amorphous 2:2:1 indium-gallium-zinc oxide, Ga atom (bonded to 5 O; 3.17 Å from the defect) at interstitial H (charge -1; as H on metal; nearest metals Ga at 1.6 Å, In at 1.9 Å, Ga at 2.7 Å, Zn at 3.1 Å and Ga at 3.2 Å) by LAK on r2SCAN geometries (remark: such values missed their lab check; a learned potential made the glass; usually not the lowest form at this charge) → ⁷¹Ga C_Q 15.1 MHz